Simulation summary

Compound & Case & Method & Remark & Result \\
\hline
OH-terminated amorphous SiO2 (4.1 OH nm⁻²) & reaction O-H* + HfCp(OMe)3 → O-Hf(OMe)3* + CpH (HfCp(OMe)3 = (cyclopentadienyl)trimethoxohafnium), lateral cell area: 1.45 nm² & r²SCAN+rVV10 & this method missed its lab check on barriers; one patch of a glass that a learned potential made; the reference surface relaxed to a lower form; the slab has a lower form & transition-state energy (relative to the separated reactants) -0.41 eV \\
bare ruthenium(0001) & reaction [C5H14NSi]* + Hf(OiPr)4 → OiPr* + [C5H14NSi]Hf(OiPr)3* (Hf(OiPr)4 = tetraisopropoxohafnium) at a full inhibitor layer of (dimethylamino)trimethylsilane (bound by SiMe3(NMe2) → SiC5H14N* + ½ H2; 1.9 per nm²), lateral cell area: 1.57 nm² & rev-vdW-DF2//r²SCAN+rVV10 & not checked against measurements; an unconfirmed saddle & transition-state energy (relative to the separated reactants) 1.60 eV; activation barrier (from the adsorbed state) 1.80 eV \\
amorphous Si3N4 with surface densities of 4.3 NH2 and 4.3 NH per nm² & reaction Ru(C6H6)(chd) → Ru(C6H6)* + chd (Ru(C6H6)(chd) = (benzene)(1,3-cyclohexadiene)ruthenium) at a full inhibitor layer of acetylacetone (enol) (bound by Hacac + NH2* → C5H7O2* + NH3; 3.4 per nm²), lateral cell area: 1.16 nm² & rev-vdW-DF2//r²SCAN+rVV10 & not checked against measurements; a structure isn't fully relaxed; from a constrained structure, not a true saddle; its edge-sharing tetrahedra may be unusually reactive; one patch of a glass that a learned potential made; other bonds change too; the slab has a lower form & transition-state energy (relative to the separated reactants) 6.81 eV; activation barrier (from the adsorbed state) 7.35 eV; shift of the transition-state energy by the inhibitor (inhibited less uninhibited surface, each at its best site) 5.00 eV \\
bare tungsten(110) & reaction Mo(CO)6 → Mo(CO)5* + CO* at a full inhibitor layer of trimethylamine (bound by NMe3 → C3H8N* + ½ H2; 3.4 per nm²), lateral cell area: 1.48 nm² & optB88-vdW//r²SCAN+rVV10 & not checked against measurements; other bonds change too; the inhibitors move aside, over an unknown barrier; the top may be a constrained point on the way into the layer & transition-state energy (relative to the separated reactants) 0.41 eV; shift of the transition-state energy by the inhibitor (inhibited less uninhibited surface, each at its best site) 4.91 eV \\
OH-terminated amorphous Al2O3 (7.2 OH nm⁻²) & reaction [C6H6N]* + MoOF4 → F* + [C6H6N]MoOF3 at a full inhibitor layer of aniline (bound by aniline + OH* → C6H6N* + H2O; 4.5 per nm²), less one molecule per cell,, lateral cell area: 1.11 nm² & optB88-vdW//r²SCAN+rVV10 & not checked against measurements; from a constrained structure, not a true saddle; one patch of a glass that a learned potential made; the slab has a lower form & transition-state energy (relative to the separated reactants) -0.29 eV; activation barrier (from the adsorbed state) 0.91 eV \\